DFT results

AlCu₂ in Cmcm, (001) surface, 8.5 Å film; DFT (LDA); electron work function 4.92 eV
Ni₂P₂U in I4/mmm, (100) surface, 7.4 Å film; DFT (LDA); electron work function 4.09 eV